Calculated properties

orthorhombic intermetallic Hf$_{2}$Zr$_{3}$Al (space group Amm2, #38) by PET-OMAD-S (machine-learned potential) -> atomic volume 21.0 A^3/atom
monoclinic intermetallic SrCa$_{3}$Ru$_{2}$Ga$_{2}$ (space group Cm, #8) by PET-OMAD-S (machine-learned potential) -> atomic volume 28.9 A^3/atom
monoclinic In$_{2}$Al$_{2}$BP$_{5}$ (space group Cm, #8) by r2SCAN -> atomic volume 20.3 A^3/atom
tetragonal intermetallic TiCrAl$_{4}$Ga$_{2}$ (space group P4/mmm, #123) by PBEsol -> atomic volume 14.8 A^3/atom